[HSE06] ordered CoGa0.75Al0.25 (P4/mmm), (110) surface plane, 8.0 Å film (remark: doubtful: it includes the strain energy of another functional's geometry): surface energy = 1.93 J/m²
[r2SCAN] Nb3S5 (P1), Ta_Nb (site 3 of 6), 1 in 12: ΔE_sub = 0.17 eV